Calculated properties

In experiments on NiAl (Pm-3m), the density is 5.86 g/cm³. Within GGA-PBEsol, B2 NiAl in Pm-3m is found to have a density ρ of 6.07 g/cm3 and a density of states at the Fermi level of 0.40 per eV per atom.